Task: estimate the DD-PBE0 on HSE06 geometries result for Cd on the In site (Cd(In)) in bixbyite In₂O₃ (Ia-3, #206) (charge 0, spin 1/2, on the In site with 6 O at a mean 2.19 Å, about C2 symmetry, nucleus: In with 6 O at 2.13 to 2.23 Å, 2.22 Å from the atom with the most spin, mean of 2 alike) (remark: the isotropic part lacks core polarization).
Answer: A_iso(¹¹⁵In) -62.4 MHz and anisotropic ¹¹⁵In hyperfine interaction constant b (A∥ = a + 2b) 0.66 MHz

Q: What does PBEsol on HSE06 geometries give for the N-vacancy pair (N(O)–v(In)) in InGaZnO₄ (P2/m, #10) (Ga and Zn ordered in rows, charge +1, spin 1/2, on the In site with 6 O at a mean 2.19 Å and the O site with 1 Ga and 3 In at a mean 2.15 Å, about C1 symmetry, nucleus: In with 6 O at 2.11 to 2.46 Å, 2.85 Å from the atom with the most spin) (remark: the isotropic part lacks core polarization)?
A: The A_iso(¹¹⁵In) is 150 MHz and the anisotropic ¹¹⁵In hyperfine interaction constant b (A∥ = a + 2b) is 5.28 MHz.

Task: estimate the HSE06 result for As on the In site (As(In)) in zinc blende InP (F-43m, #216) (charge +1, spin 1/2, about Td symmetry, nucleus: In with 4 P at 2.56 Å, 4.97 Å from the atom with the most spin, mean of 12 alike) (remark: the isotropic part lacks core polarization).
Answer: A_iso(¹¹⁵In) -3.92 MHz and anisotropic ¹¹⁵In hyperfine interaction constant b (A∥ = a + 2b) -0.12 MHz

Task: estimate the PBEsol on HSE06 geometries result for In on Hf's site next to Zr on Hf's site in monoclinic HfO2 (P21/c) (charge +1, spin 1, about C1 symmetry, nucleus: In with 6 O at 2.08 to 2.33 Å, part of the defect, 2.2 Å from the atom with the most spin) (remark: the isotropic part lacks core polarization).
Answer: A_iso(¹¹⁵In) -76.7 MHz and anisotropic ¹¹⁵In hyperfine interaction constant b (A∥ = a + 2b) 1.55 MHz

Task: estimate the HSE06 result for the Ag-In pair (Ag(Zn)–In(Zn)) in wurtzite ZnO (P6₃mc, #186) (charge +1, spin 1/2, about C1 symmetry, nucleus: In with 4 O at 2.01 to 2.06 Å, part of the defect, 3.55 Å from the atom with the most spin) (remark: rough, as it's sensitive to the k-mesh; the isotropic part lacks core polarization).
Answer: A_iso(¹¹⁵In) -4.12 MHz and anisotropic ¹¹⁵In hyperfine interaction constant b (A∥ = a + 2b) -0.25 MHz